PdNi<sub>7</sub> (P2/m), (001) biaxial strain, ε = +3% by MACE-MPA-0 (machine-learned potential) -> E<sub>strain</sub> 23.79 meV atom⁻¹, direction-averaged in-plane stress σ<sub>ip</sub> (positive for tension) 10.13 GPa
ZrSiTe (P4/nmm), uniaxial [110] strain of -2% by PBE+D3(BJ) -> E<sub>strain</sub> 5.547 meV atom⁻¹, uniaxial stress (tension positive) -4.294 GPa